Simulation summary

Within r2SCAN, ScZr12In3 [P4/mmm] is found to have a shear modulus of 48 GPa and a Young's modulus of 124 GPa.